First-principles data

1. diamond cubic Si, Pt_Si–Hᵢ center, charge 0, spin 1/2, about Cs symmetry, nucleus: Pt with 1 H at 1.62 Å and 4 Si at 2.37 to 2.38 Å, part of the defect and with the most spin: PBEsol on HSE06 geometries (remark: transition-metal guests' couplings missed their lab check; much of the isotropic part may be the PAW potential's error; the orbital term is left out, and may be large) ¹⁹⁵Pt isotropic hyperfine constant -88.5 MHz
2. gas-phase reaction SiHCl3 + NH3 → SiHCl2(NH2) + HCl: PBE0-D3(BJ) magnitude of the imaginary frequency at the transition state 173 cm⁻¹, internuclear distance of the partially broken N-H bond in the activated complex 1.122 Å, internuclear distance of the partially broken Si-Cl bond in the activated complex 2.913 Å, Cl-H distance of the forming bond at the TS 1.754 Å, Si-N distance of the forming bond at the TS 1.827 Å
3. breaking of the silicon–silicon bond in Si(OH)₃-SiH₃ (a molecular model of silicon) by HF together with HCl in water, microsolvated by 3 additional H2O, c(preassociated etchant) = 1 mol/L, associative path: ωB97M-V/SMD//B3LYP-D4 (remark: this method missed its lab check) electronic energy change on forming the reactant complex from the isolated reactants -47.6 kJ/mol, ΔE_elec of TS1 (Si–F formation, H transfer) vs. separated reactants -14.2 kJ/mol, adduct-intermediate electronic energy measured from the reactants at infinite separation -29.6 kJ/mol, electronic energy of the second transition state relative to the separated reactants (Si-Si breaks and 2 H transfers) 18.0 kJ/mol, electronic energy of the product complex relative to the isolated reactants -178.1 kJ/mol
4. regular germanium-germanium bond near the interface of GeO₂ on Ge(001), 1.1 Å into the Ge from interface 1, total charge 0, reaction: Ge-Ge + HF → Ge-F + H-Ge: r2SCAN (remark: one path at one site in one model; not checked against measurements) ΔE = E_final − E_initial 1.27 eV
5. the aqueous cleavage of the Si-Si bond of SiH2(OH)-Si(SiH3)2GeH3 (a cluster model of SiGe) by HF2⁻, 3 further explicit waters, etchant at 1 mol/L, associative path: r²SCAN-D4/SMD//B3LYP-D4 (remark: this method missed its lab check) Gibbs free energy of association of the separated reactants into the reactant complex at 25 °C 15.7 kJ/mol, ΔG of the first intermediate (adduct) vs. separated reactants at 25 °C 58.3 kJ/mol, Gibbs energy of the second transition state relative to the separated reactants (Si-F forms, Si-O breaks and H transfer, 25 °C) 76.7 kJ/mol, relative Gibbs energy of the adduct INT2 (25 °C, separated reactants as zero) 19.5 kJ/mol, Gibbs energy of the third transition state relative to the separated reactants (Si-Si breaks and H transfer, 25 °C) 51.3 kJ/mol, G_rel of intermediate 3 (bond cleaved, new substituent on the central atom, 25 °C, zero at isolated reactants) 16.2 kJ/mol
6. In₂O₃ (amorphous), In atom (bonded to 6 O at 2.11 to 2.59 Å), quenched sample no. 4, free of defects: LAK on r²SCAN geometries (remark: such values missed their lab check, which had only other elements; a learned potential made the glass) C_Q (e²qQ/h) of ¹¹⁵In 218 MHz
7. dissociation of AsHF into AsF and H in the gas phase: B2GP-PLYP-D3(BJ)//ωB97X-D3(BJ) (remark: not checked against measurements) dissociation energy at 0 K 2.70 eV
8. gas-phase dissociation MoOCl(OtBu)⁻ → MoO(OtBu)⁻ + Cl: ωB97M-V//ωB97X-D3(BJ) (remark: not checked against measurements) energy change on dissociation at 0 K 4.92 eV
9. HCOOH adsorbed on Ru(0001) precovered with 1.9 (Cp) per nm², 1.59 nm² cell: rev-vdW-DF2 sum of net atomic Bader charges over the adsorbate -0.14 e, change in work function due to adsorption -0.20 eV, ω_max of the adsorbate (harmonic) 2971 cm⁻¹
10. Ga₂O₃ (amorphous), O atom (bonded to 3 Ga; 3.03 Å from the defect) at an O vacancy holding one H (charge +1; as H on metal; the missing O was bonded to 3 Ga; nearest metals Ga at 1.7 Å, Ga at 2.5 Å, Ga at 2.6 Å, Ga at 3.6 Å and Ga at 3.6 Å): r2SCAN (remark: not checked against measurements; a learned potential made the glass; includes a lasting rearrangement of the glass; without the cell's charged background, about 0.2 eV higher per unit of positive charge; with the core hole its sign may differ) initial-state chemical shift of the O 1s binding energy from its mean in the defect-free film 0.25 eV, O 1s binding energy shift in the initial-state approximation, relative to the same atom without the defect 0.22 eV
11. Al-doped ferroelectric HfO₂ (Pca21, 12.5% cation substitution, 3.12% of O sites vacant for charge compensation) with dopants filling adjacent (001) cation planes one after another, Hf₂₈Al₄O₆₂ cell at its equilibrium lattice parameters: r²SCAN+rVV10 (remark: not checked against measurements) a-axis lattice constant 5.218 Å, lattice constant b 4.991 Å, lattice constant c 5.015 Å
12. an isolated pair of neutral H and Ca atoms, lowest electronic state found, classical scattering by the repulsive part of the potential, by centre-of-mass energy: scalar-relativistic ωB97M-V (remark: not checked against measurements) diffusion cross section at 100 eV 0.833 Å², diffusion cross section at 300 eV 0.352 Å², diffusion cross section at 1000 eV 0.102 Å², diffusion cross section at 3000 eV 0.0267 Å²
13. layered hexagonal GaN alloyed with Dy (25% of the cation sublattice), flat layers imposed, cell and ions relaxed to zero stress, single Ga₃₆Dy₁₂N₄₈ SQS cell: PBEsol (remark: not checked against measurements) ΔE relative to wurtzite 293.7 meV per formula unit
14. CH₃N(C)CH₂CNCH₃ adsorbate on Co(0001): optB88-vdW//rev-vdW-DF2 (remark: the same calculation in rev-vdW-DF2 missed its lab check) formation energy E_f with respect to gaseous CH₄, NH₃ and H₂ 4.92 eV
15. activated complex through which WCl₆ and SiH₂Cl₂ exchange ligands in the gas phase to form WHCl₅ and SiHCl₃, singlet-state reaction: ωB97X-D3(BJ) imaginary-mode wavenumber (magnitude) 62 cm⁻¹, W–Si distance for the extra bond between the two reactants 3.17 Å, Mayer bond order of the extra tungsten–silicon bond connecting the two reactant fragments 0.14, sum of Hirshfeld charges on the atoms of the first reactant -0.03 e
16. Ti(CH3CH(CH3)O)(CH3C(CH3)O) adsorbed on Si/Ti-terminated Ti5Si3(0001): optB88-vdW//rev-vdW-DF2 (remark: the same calculation in rev-vdW-DF2 missed its lab check; its magnetic state may differ from rev-vdW-DF2's; the program warned about an electronic state) ΔEf [Ti(s), CH₄(g), H₂O(g), H₂(g) reference] -0.37 eV